Q: What does DFT (r2SCAN) give for copper tin oxide (CuSnO$_3$) in No. 62?
A: The wavenumber of the lowest-lying optical phonon at the Brillouin zone centre (negative if imaginary) is -152.3 cm⁻¹.

Task: estimate the HISS result for the Ta-Pt compound Ta$_4$Pt in No. 69.
Answer: electronic DOS in a window of about ±0.2 eV centered on the Fermi energy 0.676 states/eV per atom

Task: estimate the DFT-PBEsol result for SrAs$_2$O$_6$ in No. 162 (remark: without LO-TO splitting).
Answer: highest phonon wavenumber at q = 0 (without LO–TO splitting) 727 cm⁻¹

Q: What does rVV10 give for TiV2SnS8 in P2/m?
A: The magnetization M is 0.15 μ_B/atom.